Simulation summary

compound  space group  case  measured  theory  remark  theoretical bandgap energy [eV]
rhombohedral InGa₄Al₂P₇  R3m  -  -  r2SCAN  -  1.6
NdCN2F  Cmcm  -  -  M05-2X  -  6.4
tetragonal CsTl₂OCl  P4/mbm  -  -  GAM  -  0.0
W6NiGa  Pm-3  +3.6% biaxial strain in the (110) plane  -  r2SCAN  -  0.0
monoclinic Sc₂BiSbSe₆  Cm  -  -  HSE06+D3  doubtful: the k-points may have missed a band edge, or a crossing of bands  1.5
pyrochlore Sc₂Si₂O₇  Fd3̄m  -  -  r2SCAN0  -  6.8
trigonal SiC  P3m1  uniaxial ε_[11̄00] = +2%, ε_⊥ = 0  unstrained SiC (α, P63mc): band gap 3.0 eV (300 K)  HSE06  -  2.6
tetragonal CsLaSn₂O₆  P4/mmm  -  -  HSE06  -  2.5
IBr3  P-1  on the lattice of ICl3  -  r2SCAN  -  1.3
tetragonal ScPb₂TaO₆  P4/mmm  -  -  HSE06  -  3.2
MgCdSi2As4  I-4  -  -  HSE06  -  1.9
rhombohedral InGa₆As₇  R3  -  -  HSE06  -  1.1
BaCaNH  P63mc  -1.2% uniaxial strain along [0001]  -  r2SCAN  -  2.1
orthorhombic PbPtO₃  Cmcm  -  -  SCAN+rVV10  -  0.7
trigonal ordered Cd₀.₅Mg₀.₅Se  P3m1  shear strain of +3.6% between the [112̄0] and [11̄00] directions  -  HSE06@PBE  -  2.0
SbAs3Se2Te4  Pm  -  -  HSE06+D3  -  0.5
monoclinic K₂BaCd₂Se₄  C2/m  -  -  vdW-DF-cx  -  1.3
tetragonal HfNb₂In  P4/mmm  -  -  PBEsol+DMFT  -  0.0
rhombohedral V₂CrMn₃  R3̄m  lattice fixed to that of Mo₂CrMn₃  -  HSE12s  -  0.0
rhombohedral NaScAg₂Cl₆  R3  at a pressure of 6 GPa  -  DD-RSH-CAM  -  6.1
tetragonal CaMgNiGa₂  P4/mmm  -  -  PBEsol+DMFT  -  0.0
hexagonal ScTiZr₆  P6̄m2  -  -  HSE06  -  0.0
monoclinic PtNb₂S₄Se₂  C2/m  -  -  HISS  -  0.0
orthorhombic Mn₅Pt  Cmmm  shear strain of +2.25% between the [001] and [100] directions  -  PBEsol  -  0.0
orthorhombic C₄H₆I₂N₂Zn  Cmcm  -  -  HSE06+D3(BJ)  -  5.1
tetragonal Sr₂OTe  P4/nmm  at a pressure of 6 GPa  -  HSE06  -  2.6
La2Y3PdPt  P-1  -0.75% biaxial strain in the (001) plane  -  r2SCAN  -  0.0
trigonal Hf₂Sn₃S₄Se₆  P3m1  -  -  HSE06+D3(BJ)  -  1.1
orthorhombic Au₂HgSiSe₄  Pmn2₁  -  -  r2SCANh  -  1.3
H6SeSBr2  R3m  -1% biaxial strain in the (0001) plane  -  HSE06+D3  -  5.4
monoclinic Fe₃CoPt₄  C2/m  -  -  r2SCAN  -  0.0
Ca3HfSnO7  I4mm  -  -  mBJ  -  4.6